- Hg3As2Cl2 (P-1): r2SCAN+D3(BJ)-ATM+SOC average electron effective mass 0.29 m0
- orthorhombic Nb2Ga3Pd3 (C222): OFR2 formation enthalpy -0.29 eV atom⁻¹